Calculated properties

a-InZnO (In:Zn = 1:3), Zn atom (bonded to 4 O; 3.86 Å from the defect) at interstitial H (charge -1; as a hydroxyl; nearest metals In at 2.3 Å, Zn at 2.4 Å, Zn at 2.6 Å, In at 2.7 Å and Zn at 2.7 Å) | r2SCAN (remark: such values missed their lab check; a learned potential made the glass; it may ionize in a larger cell; metals trap two of the electrons, and in HSE06 such forms are almost never as stable as charge +1) | ⁶⁷Zn C_Q 10.7 MHz | η (EFG) 0.58
dissociative (e,2e) ionization of gas-phase Cu(OH) to Cu⁺ and neutral OH | ωB97M-V//ωB97X-D3(BJ) (remark: not checked against measurements) | thermochemical reaction threshold ΔE(0 K) 10.84 eV
Al₇BN₈ (space group No. 8), Naᵢ defect, ordered alloy, elemental reference states for all atomic chemical potentials | r2SCAN with HSE06 band edges (remark: a lower state may be missing; not checked against measurements) | defect formation energy with EF halfway between the VBM and CBM 2.85 eV | stable charge state q at midgap EF 1 e
the gas-phase reaction Al(CH3CH(CH2)CH3)3 → Al(CH3CH(CH2)CH3)2(CH3CHCH2) + CH3 | a collision-limit estimate on r2SCAN-D4//PBE0-D3(BJ) with Lindemann falloff (remark: not checked against measurements) | log k upper limit (base 10, k in s⁻¹) at 300 °C and 100 Pa N₂ -5.9
bilayer of WSSe (S-W-Se from the bottom) on WSSe (Se-W-S from the bottom) sliding from AbA BcB to AbA CaC stacking, registry given bottom first, anions in caps | LDA (remark: not checked against measurements; the LDA lacks long-range dispersion) | interlayer adhesion energy 12.67 meV/Å^2
antipolar orthorhombic Hf₀.₅Zr₀.₅O₂ (Pbca) with 12.5 cat.% Gd, 6.25 cat.% Ti and charge-compensating oxygen vacancies (3.12% of O sites), cell and ions relaxed to zero stress, single Hf₁₃Zr₁₃Gd₄Ti₂O₆₂ SQS cell | r2SCAN+rVV10 | effective coordination of Gd atoms 6.6 | mean bond length at Gd sites 2.299 Å | effective coordination of Hf atoms 6.7 | mean bond length at Hf sites 2.131 Å | effective coordination of Zr atoms 6.5 | mean bond length at Zr sites 2.141 Å
chlorine substituting for silicon at the Σ5 (310)[001] symmetric tilt grain boundary in fluorite CoSi₂, area per solute atom of 0.89 nm² | r2SCAN (remark: not checked against measurements; a lower, rearranged form isn't counted; the host has moments that may be an artifact; the fracture surfaces are metastable) | Rice-Wang change in work of separation per solute atom, solute left in its as-cleaved position (negative if embrittling) -2.36 eV | W_sep(segregated) − W_sep(clean), as-cleaved solute position -0.42 J/m^2 | surface segregation energy from a substitutional site in bulk CoSi₂, solute left at its as-cleaved site (negative if bound) -4.63 eV
InGaZnO₄ (amorphous, low density, 5.24 g/cm³), Ga atom (bonded to 4 O; 3.47 Å from the defect) at an O vacancy holding one H (charge +1; as H on metal; the missing O was bonded to 2 In and 2 Zn; nearest metals In at 2.2 Å, Zn at 2.3 Å, Zn at 3.2 Å, In at 3.3 Å and Ga at 3.5 Å) | r2SCAN (remark: such values missed their lab check; a learned potential made the glass; includes a lasting rearrangement of the glass) | ⁷¹Ga quadrupolar coupling constant C_Q 16.9 MHz | η (EFG) 0.53
amorphous In-Ga-Zn oxide (In:Ga:Zn = 1:1:4), O atom (bonded to 1 In, 1 Ga and 1 Zn at 1.87 to 2.15 Å), defect-free, quenched sample 1 | r2SCAN (remark: such values missed their lab check; a learned potential made the glass) | nuclear quadrupole coupling constant C_Q of ¹⁷O 5.23 MHz | η (EFG) 0.58
reaction of adsorbed WOF₄ with adsorbed H to form adsorbed WOF₃ and adsorbed HF on the Si-terminated (112) surface of WSi₂ in the tetragonal structure | RPBE//rev-vdW-DF2 (remark: this method puts whole depositions too far uphill) | energy change of the surface reaction, each species adsorbed on its own 0.15 eV
germanium (100)-(2×1) surface passivated with one SH and one H per dimer, SH groups in a line on one side of the dimer row, reaction S-H* + SiMe3(NMe2) → S-SiMe3* + HNMe2 (first ligand exchange), 1.28 nm² simulation cell | ωB97M-V//r2SCAN+rVV10 (remark: not checked against measurements) | E_ads of the unreacted molecule (negative = bound) -0.51 eV | overall reaction energy, from separated reactants to separated products -0.45 eV | energy change from separated reactants to products still adsorbed on the surface -0.84 eV | E_des of the gaseous product 0.39 eV
hydroxylated (111)-oriented slab of bixbyite In₂O₃ with 3.4 bridged OH groups per nm², surface O atom (bonded to H and 3 In; donating an H bond to S; 0.9 Å below the adsorbate-free surface's top heavy atom) beside reacted EtSH (split into C2H5S (on In) and H (on O)), coverage 0.56 × 10¹⁴ cm⁻² | PBEsol ΔSCF on r2SCAN+rVV10 geometries (remark: its lab check passed, but had no case like this; other products may be lower) | O 1s BE (vs. E_vac of the adsorbate-free surface, one-point calibration to experiment) 535.87 eV | O 1s core-level shift with respect to the substrate line 1.81 eV
low-cristobalite SiO₂ (101) facet terminated by single silanols at 4.9/nm², N atom (in C6H20HfN3O3Sn; bonded to 2 C and Sn; one of 2 alike) of the adsorbed product of the step Hf-O-H* + Sn(NMe2)4 → Hf-O-Sn(NMe2)3* + HNMe2 (earlier: HfCl4 binds at O-H and loses Cl as HCl, then H2O replaces the grafted group's Cl with OH, releasing HCl (three times)), coverage 0.61 × 10¹⁴ cm⁻² | HSE06 ΔSCF on r2SCAN+rVV10 geometries (remark: its lab check passed, but had no case like this; the product may have lower forms) | N 1s BE (vs. E_vac of the adsorbate-free surface, one-point calibration to experiment) 404.17 eV
gas-phase dissociative electron attachment e⁻ + InMe(NHtBu) → In(NHtBu) + CH3⁻ | r2SCAN-D4//ωB97X-D3(BJ) (remark: not checked against measurements) | thermochemical reaction threshold ΔE(0 K) 0.87 eV
reactant complex of the gas-phase reaction Si(CH3)3(NHSi(CH3)3) + Si(O)(OSiH3)3 → Si(CH2)(CH3)2(NHSi(CH3)3) + Si(OH)(OSiH3)3, doublet; second reactant: a molecular model of a non-bridging oxygen, which is an Si-O radical; surface modeled: silica | PBE0-D3(BJ)//ωB97X-D3(BJ) (remark: not checked against measurements) | ΔH_298 with respect to the isolated reactants -71.1 kJ/mol
monoclinic hafnium oxide (space group No. 14), Sn_{Hf} defect, q = -2, defect density 1×10²⁰ cm⁻³, without phonon-carrier scattering, orientational average | r2SCAN + T-matrix and Boltzmann transport (remark: this method missed its lab check on dopants that give free carriers; the host's anharmonic force constants fit less well than usual) | lattice thermal conductivity κL at 300 K in the mass-only approximation for defect scattering 12.8 W m⁻¹ K⁻¹
pseudomorphic Mg overlayer on Nb(100), 1 ML | r2SCAN+rVV10 | work function Φ 3.40 eV | shortest distance between the first layer and substrate Nb atoms 3.00 Å | Bader atomic charge averaged over the first layer 1.13 e | abs(ms) per atom in the topmost layer, Hirshfeld partitioning 0.00 Bohr magnetons
gas-phase dissociative attachment (e + GeO(OH)₂ → OH + GeO(OH)⁻) | PBE0-D3(BJ)//ωB97X-D3(BJ) (remark: not checked against measurements) | thermochemical reaction threshold ΔE(0 K) 0.91 eV
amorphous Al2O3 with 7.2 OH per nm², reaction MoO2Br2 → MoO2Br* + Br* at a full inhibitor layer of acetylacetone (enol) (bound by Hacac + OH* → C5H7O2* + H2O; 3.6 per nm²), less one molecule per cell,, 1.11 nm² cell, gas at 10 Pa | transition-state theory on rev-vdW-DF2//r2SCAN+rVV10 (remark: not checked against measurements; a product has no bond to the surface, and might desorb; from a constrained structure, not a true saddle; one patch of a glass that a learned potential made; the product can fall back, so it assumes a further step that takes 1 s; the slab has a lower form; with estimated vibrations) | log10(r_net / s⁻¹) per site at 250 °C, competing reactions neglected -4.3 | log10(r_net / s⁻¹) per site at 400 °C, competing reactions neglected -6.3 | log10(r_net / s⁻¹) per site at 550 °C, competing reactions neglected -7.7
amorphous In-Ga-Zn oxide (In:Ga:Zn = 1:1:2), O atom (neighbours Ga at 1.86 Å (which has 4 O), Zn at 1.91 Å (4 O), In at 2.13 Å (3 O); 3.41 Å from the defect) at an O vacancy (charge 0; the missing O was bonded to 1 In, 1 Ga and 2 Zn; nearest metals In at 1.5 Å, Zn at 2.2 Å, Zn at 2.3 Å, Ga at 2.7 Å and Zn at 3.5 Å), 1 eV broadening, energy scale calibrated to ZnO's measured peak | LAK with a full core hole on r2SCAN geometries (remark: such values missed their lab check; a learned potential made the glass) | O K-edge XAS peak position (5th of 5 peaks) 545.9 eV
Cd adatom on free-standing h-BN monolayer containing a four-atom nanopore (one N and its three nearest neighbours) with one H attached to each of its 6 rim atoms, adsorbed state, relaxed | r2SCAN+rVV10 | QTAIM charge of Cd 0.04 e | Hirshfeld magnetic moment of Cd 0.00 Bohr magnetons | net spin moment 0 Bohr magnetons | nearest-neighbor Cd–B distance 3.38 Å
(100) silicon with a 2×1 dimer reconstruction and every dimer atom singly Cl-terminated, etch step Cl2(g) → Cl (on the site's neighbour Si) + Cl (on the site's own Si), with the surface's Si-Si (the named bond) parted (the first reaction of Cl2 near the Si-Si dimer bond of (*O)(*Si)(*SiCl)SiCl; O inserted in one of its back bonds), lateral cell size: 1.18 nm² | r2SCAN+rVV10 (remark: its k-points omit Γ, so the gap may be too wide) | pre-reaction highest occupied energy level of the slab with respect to vacuum -6.27 eV | lowest unoccupied level of the slab relative to the vacuum level before reaction -4.56 eV
non-crystalline HfOF₂, reaction HfBr3* + F* → Hf vacancy + HfFBr3(g) at a top Hf atom (originally bonded to 6 F), in-plane supercell area: 1.39 nm2 | rev-vdW-DF2//r2SCAN+rVV10 (remark: not checked against measurements; a state may be metastable; one site of one small amorphous model) | etch product desorption energy 1.95 eV
ZrO₂(-111) (monoclinic, hydroxylated, bridging OH at 4.5 nm⁻²), surface Zr atom (bonded to 6 O, and to N of the adsorbate; 1.2 Å below the adsorbate-free surface's top heavy atom) beside intact adsorbed SiMe3(NHSiMe3), coverage 0.75 × 10¹⁴ cm⁻² | r2SCAN+rVV10 (remark: a bond of the surface opens) | shortest Zr-O bond distance 2.05 Å | longest Zr–O bond length 2.24 Å | Zr(surface)-N(adsorbate) bond distance 2.55 Å